Computed values

r²SCAN predicts that the Mg-Ru-Zn compound Mg2RuZn [Fm-3m] has a width of the hyperbolic range of photon energy of 0.00 eV, a chroma C* of 4, a lightness L* of 77, a redness a* of 2, a yellowness b* of 4 and a least plasma energy over polarisations of 5.42 eV.

r²SCAN gives Zr4HCl4 [R3m] a width of the hyperbolic range of photon energy of 0.04 eV, a chroma C* of 4, a lightness L* of 65, a redness a* of -4, a yellowness b* of -1 and a least plasma energy over polarisations of 0.04 eV.

r²SCAN predicts that the Y-Mg-Pd-Sn compound YMgPdSn [F-43m] has a width of the hyperbolic range of photon energy of 0.00 eV, a chroma C* of 18, a lightness L* of 80, a redness a* of -7, a yellowness b* of 16 and a least plasma energy over polarisations of 4.94 eV.

r2SCAN+rVV10 gives BaMg4Hg5 [P4/mmm] a width of the hyperbolic range of photon energy of 0.00 eV, a chroma C* of 9, a lightness L* of 92, a redness a* of 0.00, a yellowness b* of 9 and a least plasma energy over polarisations of 4.03 eV.